First-principles data

Fe2CoNi (space group Pmmm), (110) surface, 6.1 Å film by EAM (force field) → surface energy 1.6 J/m2
Au<sub>2</sub>CuSn (space group #160), Zn dopant on an Au site (11-fold site), Zn doping level: 12.5% by r2SCAN → density of states within about 0.4 eV of the Fermi level 0.329 states/eV per atom
Mo<sub>5</sub>Ru<sub>8</sub>Co (space group #8), Ti dopant on a Mo site (next to 8 Mo and 4 Ru), substituted fraction x = 1/15 by r2SCAN → lattice constant a 22.70 Å, lattice constant b 2.722 Å, lattice constant c 6.383 Å, mean distance from the doped site to its 12 nearest neighbours 2.781 Å, change in volume per atom 0.087 %
2H delafossite CuAlO<sub>2</sub>, Ta dopant on a Cu site, Ta doping level: 25% by r2SCAN → lattice constant a 2.853 Å, lattice constant c 11.57 Å, mean distance from the doped site to its 2 nearest neighbours 2.138 Å, change in volume per atom 3.023 %
(100)-oriented Y<sub>5</sub>Bi<sub>4</sub>Se surface (space group #87), film thickness 4.8 Å by HSE06 (remark: doubtful: it includes the strain energy of another functional's geometry) → surface energy 0.8 J/m2
Mn<sub>2</sub>IrCo<sub>2</sub>PtAl<sub>2</sub> (space group #115), Ru dopant on a Co site (site 1 of 2), substituted fraction x = 1/8 by PBEsol → density of states within about 0.4 eV of the Fermi level 0.430 states/eV per atom, spin polarisation near the Fermi level 73.11 %, net spin moment of the cell 35.03 μB, largest spin moment on one atom 3.169 μB
CdHg3SeTe3 (space group Amm2), neutral Se vacancy, 32-atom cell by r2SCAN → mean outward shift of the defect site's first shell of neighbours -0.005 Å, largest shift of a host atom 0.850 Å
spinel Mg<sub>2</sub>GeO<sub>4</sub> by LDA → theoretical widest gap near the Fermi level 3.295 eV, theoretical gap between filled and empty levels 3.295 eV [expt.: Mg2GeO4 (spinel, Fd-3m): optical gap 5.1 eV (film, spectroscopic ellipsometry)]
Ir8In (space group I4/mmm), Ni substituting for Ir (next to 2 In and 10 Ir), 1 in 24 by MACE-MPA-0 (machine-learned potential) → substitution energy -0.1 eV
(10-10)-oriented Mg<sub>6</sub>RhBi<sub>2</sub> surface (space group #189), film thickness 21.1 Å by PBEsol → density of states within about 0.2 eV of the Fermi level 0.273 states/eV per atom
Cs<sub>4</sub>AlGa<sub>3</sub>H<sub>8</sub> (space group #8) by r2SCAN → volume 23 Å³/atom
(11-20)-oriented Cu<sub>3</sub>Al<sub>4</sub> surface (space group #166), film thickness 5.6 Å by PBEsol → density of states within about 0.2 eV of the Fermi level 0.411 states/eV per atom
Sc<sub>8</sub>SnGe<sub>3</sub>Se<sub>4</sub> (space group #166) by r²SCAN-L (remark: doubtful: it includes the strain energy of another functional's geometry) → formation energy -1.3 eV/atom
(100)-oriented ScMnPt<sub>2</sub> surface (space group #139), film thickness 4.1 Å by PBEsol+DMFT → largest lasting moment of a d shell in the paramagnet 4.095 μB, largest instantaneous moment of a d shell 4.163 μB
VRe<sub>2</sub>O<sub>8</sub> (space group #164) by r2SCAN → magnetic moment 0.3 μB/atom
La<sub>8</sub>Bi<sub>4</sub>SbTe<sub>3</sub> (space group #166), neutral Te vacancy defect, 32-atom cell, chemical potentials of the pure elements by MACE-MPA-0 (machine-learned potential) → formation energy 4.2 eV
In<sub>2</sub>GaAlSb<sub>4</sub> (space group #115), Si dopant on a Ga site, substituted fraction x = 1/4 by r2SCAN → lattice constant a 4.508 Å, lattice constant c 25.34 Å, mean distance from the doped site to its 4 nearest neighbours 2.653 Å, change in volume per atom 0.406 %
(11-20)-oriented Co<sub>5</sub>Pd<sub>3</sub> surface (space group #156), film thickness 3.9 Å by HISS (remark: doubtful: the run may have ended in a false, metastable or unconverged electronic or spin state) → density of states within about 0.2 eV of the Fermi level 0.206 states/eV per atom, spin polarisation near the Fermi level 30.19 %, largest spin moment on one atom 2.340 μB
Mo<sub>4</sub>S<sub>7</sub>Te (space group #8), neutral S vacancy defect (site 6 of 7), calculated in a cell of 24 atoms by GFN1-xTB (tight binding) (remark: doubtful: it relaxed to a cell whose proportions differ from the given one's by over 8%) → theoretical widest gap near the Fermi level 0.254 eV, theoretical gap between filled and empty levels 0.254 eV
Hf<sub>2</sub>Se<sub>3</sub> (space group #163), neutral Hf self-interstitial, calculated in a cell of 40 atoms by vdW-DF2 → density of states within about 0.4 eV of the Fermi level 0.610 states/eV per atom
CaPdAuGa2 (space group P4/nmm), (100) surface, 8.4 Å film by HISS → theoretical band gap 0.0 eV
BaNbP<sub>2</sub>O<sub>8</sub> (space group #164), Si dopant on a P site, Si doping level: 16.7% by PBEsol → density of states within about 0.4 eV of the Fermi level 0.332 states/eV per atom
LaH<sub>6</sub>P<sub>3</sub>O<sub>12</sub> (space group #143) by HSE06 → theoretical widest gap near the Fermi level 7.327 eV, theoretical gap between filled and empty levels 7.327 eV
(10-10)-oriented RhCo surface (space group #164), film thickness 9.0 Å by SOGGA (remark: doubtful: it includes the strain energy of another functional's geometry) → surface energy 2.8 J/m2
LiCu<sub>3</sub>MnSe<sub>4</sub> (space group #215), neutral Cu vacancy defect, 36-atom cell, chemical potentials of the pure elements by PBEsol → formation energy 0.7 eV
YPtAg<sub>2</sub> (space group #139), Cu dopant on an Ag site, substituted fraction x = 1/18 by r2SCAN → lattice constant a 4.050 Å, lattice constant c 9.123 Å, mean distance from the doped site to its 12 nearest neighbours 2.946 Å, change in volume per atom -0.713 %
ScPd<sub>4</sub>Ga<sub>2</sub>Al (space group #166) by HSE12 → density of states within about 0.2 eV of the Fermi level 0.321 states/eV per atom
Fr2Tl3I5 (space group C2/m), (010) surface, 10.1 Å film by HSE06 → surface energy 0.1 J/m2
In<sub>6</sub>NP<sub>5</sub> (space group #156) by r2SCAN → lattice constant a 4.076 Å, lattice constant c 20.02 Å
Ta2Se3 (space group P21/m) by PBEsol → volume 19 Å³/atom
ZrNi<sub>4</sub>P<sub>2</sub> (space group #136) by MGGAC (remark: doubtful: the average over energy may be far from the value at the Fermi level itself, and can even change the other way) → density of states within about 0.4 eV of the Fermi level 0.689 states/eV per atom
BaMgS2 (space group Pnma), (001) surface, 13.8 Å film by r²SCAN+rVV10 (remark: doubtful: the cell's symmetry or starting geometry may have kept it from a lower structure) → surface energy 0.8 J/m2